formula, symmetry, system, method, result
SnNi2Se2S, C2/m, -, r2SCAN, enthalpy of formation -0.35 eV atom⁻¹
SrHfO3, Cmcm, "Y substituting for Sr (8-fold site), 1 in 8", PET-OMat-S+D3(BJ) (machine-learned potential), ΔE_sub 0.27 eV
BaTa2O6, #12, "(010) slab, 7.8 Å thick", HISS+SOC, electron affinity 1.80 eV
ordered Sn0.375Ge0.625, #25, -, r2SCAN, mean density of states in a window of roughly ±0.4 eV centred on E_F 0.060 states/eV per atom
Ag2CdSiTe4, #121, "(100) slab, 6.3 Å thick", HSE06, surface energy σ 0.19 J/m²
CaCu2Zn9, #191, "Al(Zn) center (8-fold site), 1 of 27 replaced", PBEsol, ΔE_sub -0.21 eV
LiAl2Pt3Pd6, #12, -, r2SCAN, mass density 12.27 g/cc; average distance from each atom to its closest neighbor 2.691 Å; length of lattice vector a 9.512 Å; lattice parameter b 5.447 Å; length of lattice vector c 6.713 Å; β (conventional cell) 90.56 deg
Nb5SiAs2, #140, "(100) slab, 10.0 Å thick", TM, mean density of states in a window of roughly ±0.2 eV centred on E_F 0.658 states/eV per atom